With r²SCAN, we obtain for rhombohedral Cd4STe4Zn [R3m, rhombohedral] a CBM effective mass of 0.11 m0.

Calculations on RbCuTe [P63/mmc] with BEEF-vdW yield a CBM effective mass of 0.09 m0.

Calculations on MgZn5Se4Te2 [P31m] with r²SCAN yield a CBM effective mass of 0.15 m0.

With optPBE-vdW, we obtain for monoclinic Mg2Se3TeZn2 [Cm, monoclinic] a CBM effective mass of 0.13 m0.

Calculations on tetragonal BiCu2LaO2S2 [P4mm, tetragonal] with r²SCAN yield a CBM effective mass of 0.29 m0.

Calculations on rhombohedral Cd5Se4Te [R3m, rhombohedral] with r²SCAN yield a CBM effective mass of 0.09 m0.

With PBEsol+SOC, we obtain for tetragonal As2CaCdRb2 [P-4m2, tetragonal] a CBM effective mass of 0.10 m0.

Calculations on tetragonal BeTe2Zn [I-42d, tetragonal] with GGA-PBEsol yield a CBM effective mass of 0.34 m0.

With GGA-PBEsol, we obtain for monoclinic O2Ra2Rb2S [C2/m, monoclinic] a CBM effective mass of 0.34 m0.

Calculations on orthorhombic Cs2H4KRb [Cmmm, orthorhombic] with GGA-PBEsol (remark: doubtful) yield a CBM effective mass of 0.49 m0.

Calculations on ScCuSe2 [Pnma] with r²SCAN+D3(BJ)-ATM yield a CBM effective mass of 0.79 m0.

With LDA, we obtain for half-Heusler BiNiY (remark: doubtful: the gap is so narrow that the bands may be inverted) a CBM effective mass of 0.69 m0.